Calculated properties

With HSE06, we obtain for PdFeCu3Ni2 (P1) a magnetic moment of 0.73 μB per atom.
Calculations on the Ti3IrO(110) surface (Cmcm) (11.4 Å thick) with r²SCAN yield a mean distance to the nearest neighbour of 2.164 Å, a distance between the film's outermost nuclei of 10.51 Å and a shortest distance between two atoms of 1.977 Å.
Calculations on a neutral H interstitial in LiLa2SbO6 (P21/c) (40-atom cell) with r²SCAN yield a largest shift of a host atom of 0.481 Å.
With LMBJ, we obtain for Cd2Zn5S7 (R3m) a calculated widest gap near the Fermi level of 2.939 eV and a calculated gap between filled and empty levels of 2.939 eV.
With BEEF-vdW, we obtain for Au12CuIn3 (P4/mmm) a density of states within about 0.4 eV of the Fermi level of 0.324 states/eV per atom.
Calculations on the LaCuO3(100) surface (Pbcm) (8.0 Å thick) with HISS yield a calculated smallest direct gap of 2.853 eV.
Calculations on the Zr4TiZn(010) surface (Cmmm) (12.9 Å thick) with r²SCAN+SOC yield a surface energy of 1.72 J/m².
With N12, we obtain for the KLiTlSb(11-20) surface (R3m) (4.7 Å thick) a calculated smallest direct gap of 0.898 eV.
With MGGAC, we obtain for a sheet of SnI2 (C2/m) (2 layers) an electron affinity of 3.53 eV.
With GGA-PBEsol, we obtain for a neutral molybdenum-on-platinum antisite defect in Mo2RhPt (P4/mmm) (32-site supercell) a density of states within about 0.4 eV of the Fermi level of 0.730 states/eV per atom.
Calculations on a neutral platinum vacancy (11-fold site) in ScPt5Si (P4/mmm) (28-site supercell) with GGA-PBEsol yield a density of states within about 0.4 eV of the Fermi level of 0.343 states/eV per atom.
With v2-sregTM, we obtain for Ta2Co (I4/mcm) a density of states within about 0.4 eV of the Fermi level of 0.911 states/eV per atom.